Computed values

Task: estimate the r²SCAN result for hexagonal La₁₀In₃Sn₃ (space group P-62m, No. 189).
Answer: states at Fermi level with spin-orbit coupling 0.69 per eV per atom